the reaction HI* → H* + I* on Mo(110) precovered with 10.7 O per nm², 1.12 nm² cell / RPBE//rev-vdW-DF2 (remark: the layer rearranges into a lower form than its reference; the layer has a lower arrangement that the search missed; the saddle is mainly another motion than the bond's breaking) / E<sub>a</sub>,rev (from separately adsorbed products) 1.96 eV